DFT results

r2SCAN on HSE06 geometries run on zincblende GaAs, Ti(Ga) center, charge 0, spin 1/2, about D2d symmetry, nucleus: As with 3 Ga at 2.45 to 2.46 Å and 1 Ti at 2.51 Å, 2.51 Å from the atom with the most spin, mean of 4 alike finished: CQ(⁷⁵As) = -93.2 MHz, net spin within the atom's Voronoi cell = -0.010 electrons